First-principles data

With GGA-PBEsol, we obtain for CoFeNi2Pt4 [I4/mmm, No. 139] a DOS within ~0.4 eV of EF of 1.148 states/eV per atom, a spin polarization ratio near the Fermi energy of -50.82 %, a G_VRH of 112.6 GPa, an E_VRH of 293.6 GPa, a maximum zone-centre phonon frequency ω_max of the modelled cell of 254.0 cm⁻¹ and a largest atomic spin magnetic moment of 3.112 Bohr magnetons.